r²SCAN on r²SCAN+rVV10 geometries predicts that a surface Ru atom (bonded to 3 H and 9 Ru, and to N of the adsorbate; 0.1 Å above the adsorbate-free surface's top heavy atom) beside intact adsorbed N2H4 on Ru(0001)-(1×1)-H with H in all fcc hollows (at a coverage of 0.99/nm²) has a ground-state partial charge on Ru from Bader analysis of 0.29 e and a Q_Bader of Ru (final state, incl. core-hole charge) of -0.02 e.